Computed values

PBEsol predicts that the point defect Sr_{Cs} in Br2Cl4Cs2V (I4/mmm, no. 139) (1/8 substitution) has an electronic DOS in a window of about ±0.4 eV centered on the Fermi energy of 0.445 states/eV per atom, a near-EF spin polarization of 99.61 %, a total spin moment per cell of 5 μB and a largest atomic spin magnetic moment of 1.276 μB.
HSE06 gives the point defect Zr_{Ca} in CaF2 (Fm-3m, no. 225) (1/8 substitution) (remark: doubtful: it includes the strain energy of another functional's geometry) a substitutional energy of 3.97 eV.
HSE06 predicts that the point defect Ge_{B} (site 2 of 2) in B3Ca4LuO10 (Cm, no. 8) (1/6 substitution) has a substitutional energy of 5.21 eV.
HSEsol gives monoclinic wolframite-type CuO4W (remark: not the ground state) a net magnetic moment μ of 0.17 μB per atom.
r2SCAN gives a slab cut parallel to the (001) plane of MgSrZn (thickness t ≈ 8 Å (ordered-cell indices), Eu substitution at the outermost Sr sites) a vacuum work function of 2.29 eV.
r2SCAN gives the point defect Nb_{Pt} in 1T-PtS2 (1/9 substitution) a total spin moment per cell of 1 μB and a largest atomic spin magnetic moment of 0.610 μB.
r²SCAN+D3(BJ)-ATM gives the point defect Va_{Si}^× in Ba3OSi (Pnma, no. 62) (40-atom supercell, elemental reference states) a defect formation enthalpy ΔHf of 2.58 eV.
HSEsol predicts that a sheet of NbFe2Te3 (P21/m) (2 layers) (remark: doubtful: this k-mesh is coarse for a metal) has a vacuum work function of 4.55 eV.
HSE06 predicts that RaPo3 (P4/mbm) has a V/N of 39.5 Å³/atom.
PBEsol predicts that the (010) surface of Ba2HgPSb (P21/m) (11.7 Å film) has a γ_surf of 0.68 J/m^2.
SG4 predicts that In substituting for Si (next to 3 C) in Ge2SiC (Pm) (1 in 6) (remark: doubtful: it includes the strain energy of another functional's geometry) has a substitutional energy of 0.69 eV.
PBEsol+D3 gives As substituting for Se (site 2 of 3) in Cs2La2SSe3 (P3m1) (16.7% As) a total spin moment per cell of 0.918 μB and a largest atomic spin magnetic moment of 0.708 μB.
mBEEF gives the point defect Va_{As}^× (site 1 of 2) in AsGa4N3 (Pm, no. 6) (32-atom supercell, elemental reference states) (remark: doubtful: it includes the strain energy of another functional's geometry) a defect formation enthalpy ΔHf of 0.07 eV.
PBEsol predicts that the point defect Ga_{Zn} in As2Ba2Zn (C2/c, no. 15) (1/6 substitution) (remark: doubtful) has a total spin moment per cell of 0.024 μB and a largest atomic spin magnetic moment of 0.000 μB.
DD-RSH-CAM gives Ag3K3Sb2 (R-3m, no. 166) a theoretical band gap of 2.01 eV.
HSE06 predicts that a (10-10)-oriented surface of Cr2W (P63/mmc, no. 194) (slab thickness = 4.1 Å) has a vacuum work function of 4.78 eV.
HISS predicts that a (101)-oriented surface of Ge4Pd5Pt4 (I4/m, no. 87) (slab thickness = 11.1 Å) (remark: doubtful: it includes the strain energy of another functional's geometry) has a γ_surf of 1.36 J/m^2.
HSEsol predicts that the point defect Au_{i}^× in Ag7Au3Zn (P3, no. 143) (simulation box of 33 atoms) (remark: doubtful) has an electronic DOS in a window of about ±0.4 eV centered on the Fermi energy of 0.211 states/eV per atom.
r²SCAN+D3(BJ)-ATM gives the point defect Ge_{Ta} in N3TaZr (Pnma, no. 62) (1/8 substitution) a total spin moment per cell of 0.999 μB and a largest atomic spin magnetic moment of 0.602 μB.
vdW-DF2 gives Ag8CdSc10Tl (I4/mmm, no. 139) an electronic DOS in a window of about ±0.4 eV centered on the Fermi energy of 1.187 states/eV per atom and a mixing enthalpy with respect to P4/mmm Sc5Ag4Cd and P4/mmm Sc5Ag4Tl of -1.974 meV/atom.
AM05 gives the point defect In_{Sn} in Ag2CuS4Sn (I-4, no. 82) (1/4 substitution) (remark: doubtful: it includes the strain energy of another functional's geometry) a substitutional energy of 0.21 eV.
HSE12s predicts that a (11-20)-oriented surface of Pd2Se6Te (P-31m, no. 162) (slab thickness = 13.4 Å) (remark: doubtful: it includes the strain energy of another functional's geometry) has a γ_surf of -0.22 J/m^2.
PET-OMAD-S (machine-learned potential) predicts that the point defect Sc_{Zr} (14-fold site) in Al2SnZr5 (Fmmm, no. 69) (1/20 substitution) has a substitutional energy of 0.11 eV.
GAM predicts that the point defect O_{i}^× in Ag12CuIn3 (P4/mmm, no. 123) (simulation box of 32 atoms) has an electronic DOS in a window of about ±0.4 eV centered on the Fermi energy of 0.296 states/eV per atom.
HSE06 gives Mg2GeSiN4 (Pmn21) a V/N of 11.1 Å³/atom.
PET-OMat-S (machine-learned potential) predicts that Bi substituting for Se (site 2 of 2) in Cu2Al2Se3Te (C2) (1 in 12) has a substitutional energy of 2.32 eV.
HSE06 predicts that a (10-10)-oriented surface of Al3La3RhSn2 (P-62m, no. 189) (slab thickness = 6.4 Å) has an electronic DOS in a window of about ±0.2 eV centered on the Fermi energy of 0.562 states/eV per atom.
AM05 gives B6LaY2 (R-3m, no. 166) a V/N of 12.4 Å³/atom.
HISS gives the (10-11) surface of Nb6Cu7 (R-3m) (8.4 Å film) (remark: doubtful: it includes the strain energy of another functional's geometry) a γ_surf of 2.23 J/m^2.
HISS predicts that the point defect Va_{Mg}^× (site 1 of 7) in Mg14NiSn (Amm2, no. 38) (simulation box of 32 atoms) has an electronic DOS in a window of about ±0.4 eV centered on the Fermi energy of 0.322 states/eV per atom.
PET-OMat-S (machine-learned potential) gives IrMgRuSn (F-43m, no. 216) a longitudinal sound speed in the polycrystalline material of 5.044 km/s, a transverse wave speed cT in a polycrystalline solid of 2.796 km/s and a Debye temperature from elastic constants of 368.5 K.
optB86b-vdW gives V substituting for Pb (site 1 of 2) in NaIrPb2O6 (R3) (1 in 6) an electronic DOS in a window of about ±0.4 eV centered on the Fermi energy of 0.442 states/eV per atom.